Calculated properties

Task: estimate the GGA-PBE result for YPd3N2I2 (Cc) (-1.5% biaxial strain in the (001) plane).
Answer: density of states within about 0.4 eV of the Fermi level 0.412 states/eV per atom, energy relative to the unstrained cell 2.074 meV/atom and mean in-plane stress, positive in tension -0.953 GPa

Q: What does GGA-PBE give for KCaWNbO6 (F-43m) (at 10 GPa)?
A: The density of states within about 0.2 eV of the Fermi level is 0.229 states/eV per atom.

Task: estimate the GGA-PBEsol result for CoAg₃ (Pmm2, orthorhombic) (uniaxial strain ∥ [100]: +3%, transverse dimensions constant).
Answer: net moment 0.42 μB per atom

Q: What does r2SCAN meta-GGA give for W2MoCrC4 (Cm)?
A: The theoretical band gap is 0.00 eV.